Calculated properties

[r2SCAN molecular dynamics] monolayer hexagonal BN (h-BN), freestanding, one impact of a neutral 35 eV Ar atom, incident along the normal, aimed at a point 0.1 Å from the highest B atom, on a line that passes 0.10 Å from B at the top and 1.38 Å from N at the top, slab at 0 K (remark: one trajectory, not a mean): max. Ar depth relative to the highest host atom (positive below, negative above) = -0.60 Å, minimum projectile–B separation during the impact = 1.31 Å, minimum projectile–N separation during the impact = 1.89 Å, highest single-atom boron recoil energy in the target = 9.66 eV, highest single-atom nitrogen recoil energy in the target = 4.54 eV
[r2SCAN molecular dynamics] rearranged form of bare β-Si3N4(0001), one impact of a neutral 15 eV Ar atom, incident along the normal, aimed at a point 0.1 Å from the highest atom, which is N, on a line that passes 0.10 Å from N at the top and 1.47 Å from Si 0.6 Å below the top, slab at 0 K (remark: one trajectory, not a mean): max. Ar depth relative to the highest host atom (positive below, negative above) = -0.79 Å, minimum projectile–N separation during the impact = 1.82 Å, minimum projectile–Si separation during the impact = 2.34 Å, highest single-atom silicon recoil energy in the target = 0.71 eV, highest single-atom nitrogen recoil energy in the target = 6.52 eV
[r2SCAN molecular dynamics] Br/Si(100)-(2×1) (two Br per dimer, one on each atom), one impact of a neutral 50 eV Ar atom, normal incidence, impact parameter 0.93 Å to Br (2.1 Å above the top) and 0.70 Å to Si (at the top), slab at 0 K (remark: one trajectory, not a mean): max. Ar depth relative to the highest host atom (positive below, negative above) = -0.45 Å, minimum projectile–Br separation during the impact = 1.50 Å, minimum projectile–Si separation during the impact = 1.58 Å, highest single-atom silicon recoil energy in the target = 7.72 eV, highest single-atom bromine recoil energy in the target = 18.78 eV